tetragonal Al9Ba4 in I4/mmm; r²SCAN; ρ: 3.31 g cm⁻³; E_hull (compound itself excluded from the hull): 281 meV/atom; atomisation energy per atom: 3.13 eV per atom; N(E_F): 0.61 per eV per atom
orthorhombic Ge2MoO6 in Pbcn; r2SCAN+U; ρ: 6.30 g cm⁻³; E_hull (compound itself excluded from the hull): 41 meV/atom
Ni15VSi8O32 in R-3m; r2SCAN+U; ρ: 5.27 g cm⁻³; E_hull (compound itself excluded from the hull): 16 meV/atom
tetragonal Hg5K16Te8 in P4/mmm; r²SCAN; ρ: 3.90 g cm⁻³; E_hull (compound itself excluded from the hull): 30 meV/atom; atomisation energy per atom: 2.16 eV per atom
hexagonal Hf2CsGeTe2 in P63/mmc; r2SCAN+rVV10; ρ: 8.03 g cm⁻³; E_hull (compound itself excluded from the hull): 46 meV/atom; atomisation energy per atom: 4.86 eV per atom; N(E_F): 0.23 per eV per atom
monoclinic ZrZnK2SeS3 in Cm; r²SCAN; ρ: 3.50 g cm⁻³; E_hull (compound itself excluded from the hull): 32 meV/atom
cubic rubidium tantalate in Pm-3m; r²SCAN; ρ: 7.96 g cm⁻³; E_hull (compound itself excluded from the hull): 24 meV/atom; atomisation energy per atom: 6.25 eV per atom
MoBSb in C2/m; r²SCAN; ρ: 7.32 g cm⁻³; atomisation energy per atom: 4.91 eV per atom; N(E_F): 0.64 per eV per atom
cubic Pd27OsMn4 in Pm-3m; r²SCAN; ρ: 11.49 g cm⁻³; E_hull (compound itself excluded from the hull): 28 meV/atom; atomisation energy per atom: 4.29 eV per atom; N(E_F): 1.18 per eV per atom
cubic Ir3Tc in Pm-3m; r²SCAN; ρ: 19.80 g cm⁻³; E_hull (compound itself excluded from the hull): 53 meV/atom; atomisation energy per atom: 7.05 eV per atom; N(E_F): 1.00 per eV per atom
Fe2AlB2 in Cmmm; r²SCAN; ρ: 5.89 g cm⁻³; E_hull (compound itself excluded from the hull): 7 meV/atom; atomisation energy per atom: 5.37 eV per atom; N(E_F): 0.13 per eV per atom
AgPd2Te6 in R-3; r2SCAN+rVV10; ρ: 8.00 g cm⁻³; E_hull (compound itself excluded from the hull): 19 meV/atom; atomisation energy per atom: 3.24 eV per atom; N(E_F): 0.54 per eV per atom
orthorhombic Ir3W in Pmmn; r²SCAN; ρ: 21.80 g cm⁻³; E_hull (compound itself excluded from the hull): 28 meV/atom; atomisation energy per atom: 7.67 eV per atom; N(E_F): 0.53 per eV per atom
tetragonal dysprosium diselenide in P4/nmm; r²SCAN; ρ: 7.81 g cm⁻³; E_hull (compound itself excluded from the hull): 35 meV/atom; N(E_F): 0.13 per eV per atom
tetragonal Nb2N3 in P-4m2; r²SCAN; ρ: 7.36 g cm⁻³; atomisation energy per atom: 6.56 eV per atom; N(E_F): 0.231 per eV per atom
GdSiBO5 in P21/c; r²SCAN; ρ: 5.31 g cm⁻³; E_hull (compound itself excluded from the hull): -2 meV/atom; atomisation energy per atom: 6.84 eV per atom
ScCu4Ga in F-43m; LDA; ρ: 7.92 g cm⁻³; N(E_F): 0.06 per eV per atom
triclinic Hf15AcLaSr15O48 in P1; r2SCAN0; ρ: 7.74 g cm⁻³; E_hull (compound itself excluded from the hull): 23 meV/atom
cubic Ir3Co3Ta2 in Im-3m; r²SCAN; ρ: 17.00 g cm⁻³; atomisation energy per atom: 6.82 eV per atom; N(E_F): 0.717 per eV per atom
cubic Mg3Sc in I-43m; r²SCAN; ρ: 2.10 g cm⁻³; E_hull (compound itself excluded from the hull): 47 meV/atom; N(E_F): 0.65 per eV per atom
monoclinic Mo4Ag12O17 in P2/m; r2SCAN+U; ρ: 6.57 g cm⁻³; E_hull (compound itself excluded from the hull): 28 meV/atom
ZrN in P63/mmc; r²SCAN; ρ: 7.23 g cm⁻³; atomisation energy per atom: 7.19 eV per atom; N(E_F): 0.101 per eV per atom; vs observed: ZrN (Fm-3m): density 7.18 g/cm³; ZrN (NaCl type, Fm-3m): cohesive energy 7.48 eV per atom
orthorhombic Sn3Ag2PtNa3 in Cmc21; r²SCAN; ρ: 7.07 g cm⁻³; E_hull (compound itself excluded from the hull): 69 meV/atom; atomisation energy per atom: 2.94 eV per atom; N(E_F): 0.31 per eV per atom
orthorhombic PtLuB3 in Cmcm; r²SCAN; ρ: 12.45 g cm⁻³; E_hull (compound itself excluded from the hull): 184 meV/atom; atomisation energy per atom: 6.24 eV per atom; N(E_F): 0.10 per eV per atom